Calculated properties

At the r2SCAN+rVV10 level, Sc2Sn3N4 [P3m1] shows a net magnetic moment μ of 0.00 μB per atom.